Simulation summary

Ga2AlAs3 in No. 157 by GGA-PBEsol → calculated widest gap near the Fermi level 0.647 eV, calculated gap between filled and empty levels 0.647 eV
CaMgSb in No. 139 by DFT-LDA → density of states within about 0.4 eV of the Fermi level 0.232 states/eV per atom
(100) RaI4 surface in No. 2, 11.6 Å thick film by GGA-PBEsol → surface energy 0.2 J/m²
(010) CaRhBi surface in No. 62, 7.0 Å thick film by PET-OMat-S (machine-learned potential) → surface energy 0.7 J/m²
(10-10) RuCoCu surface in No. 164, 8.9 Å thick film by HSE → calculated band gap 0.0 eV
Sn4SO2Se3Te2 in No. 6 by r²SCAN (remark: doubtful: it includes the strain energy of another functional's geometry) → energy of formation -0.5 eV per atom
phi-AgIn2 in No. 140, Ta_In center, 1 in every 16 substituted by GGA-PBEsol → substitution energy 2.2 eV
Hf3Au2CuAl3 in No. 157, V_Al^0 center, calculated in a cell of 27 atoms by r²SCAN → mean outward shift of the defect site's first shell of neighbours -0.019 Å, largest shift of a host atom 0.084 Å
(010) La3Al3Si surface in No. 44, 6.6 Å thick film by r²SCAN → density of states within about 0.2 eV of the Fermi level 0.848 states/eV per atom
(10-10) CaPtAl surface in No. 189, 5.9 Å thick film by GGA-PBEsol (remark: doubtful) → density of states within about 0.2 eV of the Fermi level 0.321 states/eV per atom
spinel GeCu2O4 in No. 141, Nb_Cu center, 1 in every 8 substituted by r²SCAN → lattice constant a 5.725 Å, lattice constant c 9.283 Å, mean distance from the doped site to its 4 nearest neighbours 1.986 Å, change in volume per atom -0.023 %
HfNb2Mo8 in No. 12 by GGA-PBEsol → density of states within about 0.4 eV of the Fermi level 0.590 states/eV per atom